Simulation summary

La6InSi2 (Immm) was studied in r²SCAN, where its average formation energy E_f for a vacancy set equals 1.25 eV.
Within r²SCAN+rVV10, La₅Ge₂Bi₂ (Cmce, No. 64) is found to have an average formation energy E_f for a vacancy set of 1.37 eV.